{"compound": "(112)-oriented LaCoSb2 surface", "space_group": "P4/nmm", "method": "r²SCAN", "surface energy [J/m2]": 0.9}
{"compound": "YPtGe", "space_group": "Pnma", "system": "face: (1 0 1)", "method": "r²SCAN", "share of the equilibrium shape on {101} [%]": 34}
{"compound": "Ti3CBi", "space_group": "Cmcm", "method": "r²SCAN+rVV10", "energy of formation [eV/atom]": -0.6}
{"compound": "calcium metagermanate", "space_group": "C2/c", "method": "r²SCAN", "net moment [μB/atom]": 0.0}
{"compound": "cubic perovskite SrTaO3", "method": "r²SCAN", "net moment [μB/atom]": 0.0}
{"compound": "Sr5Ga6O14", "space_group": "P21/c", "method": "r²SCAN+rVV10", "shear modulus [GPa]": 39, "Young's modulus [GPa]": 105}
{"compound": "(311)-oriented Zr3Ir5Be2 surface", "space_group": "P4/mbm", "system": "slab: large", "method": "the study of adsorption in BEEF-vdW (on RPBE's structures)", "spread of the adsorption energy of H over BEEF-vdW's ensemble [eV]": 0.06}
{"compound": "(110)-oriented cubic boron nitride surface", "method": "r²SCAN+rVV10", "remark": "about 0.6 eV less on a face of like energy", "semilocal electron affinity [eV]": 2.29, "semilocal ionisation energy [eV]": 7.25, "expt.": "BN (cubic, F-43m): electron affinity = -0.3 eV"}